Calculated properties

Crystal  Symmetry  Case  Method  Remark  Most negative stable charge state [e]
monoclinic HfO2  P21/c  C on O's site next to Sr on Hf's site  hybrid DFT (HSE06)  shallow levels aren't counted  -4
monoclinic Ga$_2$O$_3$  -  S$_{O}$–O$_{i}$ pair  hybrid DFT (HSE06)  shallow levels aren't counted  -2